MS-B86bl gives neutral interstitial Zn (Zn_i) in N4 Zn1 Zr8 in P-1 (26-atom host supercell) a N(E) within ~0.4 eV of EF of 0.476 states/eV per atom.

rev-vdW-DF2 gives Ag3 Ca1 In1 in I4mm a N(E) within ~0.2 eV of EF of 0.421 states/eV per atom.

DFT (r2SCAN) predicts that FeB-type zirconium monogermanide has an average volume per atom of 18.8 Å3/atom.

DFT (PBEsol) gives the neutral F vacancy (VF) in Ag1 F6 Pt1 in R-3 (vs. pure elements, 32 atoms/cell) a ΔEf of 2.84 eV.

optB88-vdW gives Ge4 Ni2 Ta1 Zr1 in P4mm a N(E) within ~0.4 eV of EF of 0.619 states/eV per atom.

SCAN+rVV10 gives Ag3 Se4 V1 in P-43m an average volume per atom of 27.7 Å3/atom.

HSE12s predicts that the (010) facet of Ge1 Se2 Te3 Y6 in C2/m (thickness t = 12.4 Å) has a WF of 2.73 eV.

hybrid DFT (HSE06) predicts that the (11-20) facet of Mo1 P4 Ta1 W2 in P-6m2 (thickness t = 6.5 Å) (remark: doubtful: it includes the strain energy of another functional's geometry) has an E_surf of 2.71 J m⁻².

DFT (r2SCAN) predicts that the (100) facet of Ag1 O4 V1 Zn1 in I-4 (thickness t = 12.6 Å) has an electron affinity (EA) of 4.78 eV.

DFT (r2SCAN) gives Ag2 Be1 S4 Sn1 in I-4 an E_form of -0.55 eV/atom.

DFT (r2SCAN) predicts that the (010) surface of ScAgTe2O8 in Cmmm (10.7 Å film) has an E_surf of 0.31 J m⁻².

DFT (PBEsol) gives the (110) facet of RuB (ruthenium monoboride) in I41md (thickness t = 4.0 Å) an E_surf of 3.43 J m⁻².

DFT (LDA) gives La2ZnGa2 in C2/m (remark: doubtful: it includes the strain energy of another functional's geometry) an E_form of -0.55 eV/atom.

HISS predicts that P1 S2 Sc4 Si1 in I-4m2 has a N(E) within ~0.2 eV of EF of 0.186 states/eV per atom.

hybrid DFT (HSE06) predicts that Ni substituting for Au (NiAu) in Al3 Au2 Y3 in P31m (1/6 substitution) has a N(E) within ~0.4 eV of EF of 0.474 states/eV per atom.

BEEF-vdW predicts that the (100) facet of Al1 Pt5 in C2/m (thickness t = 11.5 Å) has a N(E) within ~0.2 eV of EF of 0.825 states/eV per atom.